{"formula": "intermetallic Ru2AlSn", "sg": "P4/mmm, No. 123", "xc": "r2SCAN", "unscreened plasma energy of free electrons [eV]": 5.92, "lowest plasmon [eV]": 20.46, "sunlight absorbed by an opaque piece [%]": 47, "daylight through a 10 nm film [%]": 33, "width of hyperbolic range [eV]": 0.00, "mean interband ε2 from 800 to 2500 nm": 5.9}
{"formula": "praseodymium chromium germanide PrCrGe3", "sg": "P63/mmc, No. 194", "xc": "r2SCAN", "unscreened plasma energy of free electrons [eV]": 2.17, "least unscreened plasma energy over polarisations [eV]": 1.41, "lowest plasmon [eV]": 15.84, "sunlight absorbed by an opaque piece [%]": 45, "daylight through a 10 nm film [%]": 15, "width of hyperbolic range [eV]": 0.00}